Computed values

InAlN2 [Pmn21]
functional: LDA
remark: doubtful: it includes the strain energy of another functional's geometry
formation energy from the elements: -0.93 eV atom⁻¹

ordered Ag5PS4I0.5Cl1.5 [Cm]
functional: MACE-MPA-0 (machine-learned potential)
formation energy from the elements: -0.28 eV atom⁻¹

Zn5S4Se [R3m]
functional: PBE
remark: doubtful: it includes the strain energy of another functional's geometry
formation energy from the elements: -0.80 eV atom⁻¹

ordered PdTe0.75S1.25 [R3]
functional: PET-OMat-S (machine-learned potential)
formation energy from the elements: -0.19 eV atom⁻¹

TiN
functional: PBE
formation energy from the elements: -1.74 eV atom⁻¹
experiment: formation enthalpy = -336 kJ/mol (NaCl type, 298 K)

half-Heusler HfNiSi
functional: PBE
remark: doubtful: it includes the strain energy of another functional's geometry
formation energy from the elements: -0.79 eV atom⁻¹

ZrPtSi [F-43m]
functional: PBEsol
formation energy from the elements: -1.06 eV atom⁻¹

Cd2AsI [P3m1]
functional: r²SCAN+D3(BJ)
remark: doubtful: it includes the strain energy of another functional's geometry
formation energy from the elements: -0.39 eV atom⁻¹

Ge4BiSb3Se10 [Pm]
functional: PET-OMat-S (machine-learned potential)
formation energy from the elements: -0.23 eV atom⁻¹

HfSnS2Se2 [P2/m], 2D form, 1 layer thick
functional: PBE+D3(BJ)
formation energy from the elements: -0.82 eV atom⁻¹

Zr2PbSiO8 [I-4m2]
functional: PBE
formation energy from the elements: -2.43 eV atom⁻¹

ordered In0.5Ga0.5AlO3 [Cm]
functional: PBE+D3(BJ)
remark: doubtful: it includes the strain energy of another functional's geometry
formation energy from the elements: -2.31 eV atom⁻¹

CsRbPtCl3Br3 [R3m]
functional: PET-OMAD-S (machine-learned potential)
formation energy from the elements: -1.24 eV atom⁻¹

ordered TiSeS0.5Te0.5 [P3m1]
functional: r²SCAN+rVV10
remark: doubtful: it includes the strain energy of another functional's geometry
formation energy from the elements: -1.09 eV atom⁻¹

ordered PtCuTe0.5S1.5 [I4/mmm]
functional: SevenNet-l3i5 (machine-learned potential)
formation energy from the elements: 0.03 eV atom⁻¹

Ti7C3N4 [R3m]
functional: r²SCAN
formation energy from the elements: -1.59 eV atom⁻¹